Task: estimate the optB88-vdW//rev-vdW-DF2 result for SiHCl2 on Si-terminated NbSi2(10-12) with 16.3 F atoms per nm² preadsorbed (supercell area of 1.53 nm²) (remark: the same calculation in rev-vdW-DF2 missed its lab check on clean surfaces; the surface itself rearranges; the layer rearranges into a higher form than its reference, and a lower one may exist; an adsorbed state may be short-lived; the layer has a lower arrangement that the search missed; may include a further rebuilding of the surface).
Answer: formation energy referenced to gas-phase HCl, SiH4 and H2 -0.84 eV and weakening of adsorption relative to the clean surface (positive if weaker) 1.66 eV

Q: What does RPBE//rev-vdW-DF2 give for Ir(CH2CHCHCH2)Cp adsorbed on Ir(211) precovered with 7.7 CO per nm² (supercell area of 1.82 nm²) (remark: the same calculation in rev-vdW-DF2 missed its lab check on clean surfaces)?
A: The formation energy (against Ir(CH2CHCHCH2)Cp(g)) is 0.56 eV and the weakening of adsorption relative to the clean surface (positive if weaker) is 2.40 eV.

Q: What does optB88-vdW//rev-vdW-DF2 give for SiH2N(CH3)2 adsorbed on the Si-terminated C54-TiSi2(111) surface precovered with 8.8 Si atoms/nm² (supercell area of 1.36 nm²) (remark: the same calculation in rev-vdW-DF2 missed its lab check on clean surfaces)?
A: The formation energy referenced to gas-phase CH4, NH3, SiH4 and H2 is 0.64 eV and the weakening of adsorption relative to the clean surface (positive if weaker) is 0.28 eV.

Q: What does r²SCAN give for Cl on O's site in amorphous Ga-Zn oxide (Ga:Zn = 2:1) (mean over sites, Fermi level at the conduction band minimum, against ½Cl2 and ½O2) (remark: a learned potential made the glass; not checked against measurements; some of its traps are shallow in r2SCAN, and may ionise in a larger cell)?
A: The E_f (q = -1) is 2.98 eV.

Task: estimate the r2SCAN+rVV10//rev-vdW-DF2 result for the CHC(O)CHCC/Rh(100) adsorption system (remark: the same calculation in rev-vdW-DF2 missed its lab check).
Answer: formation energy referenced to gas-phase CH4, H2O and H2 6.23 eV

Task: estimate the optB88-vdW//rev-vdW-DF2 result for SiH2I_ad on the CoSi(100) facet terminated by both Co and Si in the presence of 20.5 preadsorbed cobalt atoms per nm² (supercell area of 1.17 nm²) (remark: the same calculation in rev-vdW-DF2 missed its lab check on clean surfaces; an adsorbed state may be short-lived).
Answer: formation energy referenced to gas-phase SiH4, HI and H2 -3.02 eV and weakening of adsorption relative to the clean surface (positive if weaker) -0.48 eV

Q: What does HISS give for a near-interface interstitial H atom in the Al2SiO5-on-GaN(0001) stack (1.8 Å into the GaN from interface 1, the Ga face, (0001), of GaN against Al2SiO5, bonded to 1 N at charge +1, bonded to 1 Ga at charge -1, Fermi level at the VBM of GaN, against H2 molecules) (remark: one site in one model; not checked against measurements)?
A: The E_f (q = +1) is -1.72 eV.

Task: estimate the optB88-vdW//rev-vdW-DF2 result for RuO(cymene) adsorbed on Ru(10-15) precovered with 8.9 O per nm² (1.69 nm² cell, cymene: p-cymene) (remark: the same calculation in rev-vdW-DF2 missed its lab check on clean surfaces; the layer rearranges into a higher form than its reference, and a lower one may exist; the layer has a lower arrangement that the search missed; the search may have missed a lower arrangement of the layer).
Answer: reaction energy to form it from solid ruthenium and gaseous CH4, H2O and H2 7.04 eV